{"compound": "Pb₂CdS₂Se", "space_group": "P3m1, trigonal", "method": "GGA-PBEsol", "hole mass (harmonic mean over directions) [m_e]": 0.357, "shear modulus (Hill average) [GPa]": 25.27, "Young's modulus (Hill average) [GPa]": 67.03, "elastic constant C11 [GPa]": 95.14, "elastic constant C12 [GPa]": 48.50}